Computed values

CuPt-ordered Ga0.5Al0.5As, under uniaxial strain of +0.75% in the [0001] direction by PBEsol (remark: without LO-TO splitting) -> ω_max(Γ) 354 cm-1
SrAl2SnO6 (strontium aluminum tin oxide) in P4/mmm, tetragonal by rigid-ion Morse (force field) (remark: without LO-TO splitting) -> ω_max(Γ) 849 cm-1
titanium monosilicide (TiSi) in Cmmm, orthorhombic, +1.6% biaxial strain parallel to (010), zero out-of-plane strain by PBE (remark: without LO-TO splitting) -> ω_max(Γ) 327 cm-1
Cs2BiPO4 in C2, monoclinic by PET-OMat-S+D3(BJ) (machine-learned potential) (remark: without LO-TO splitting) -> ω_max(Γ) 771 cm-1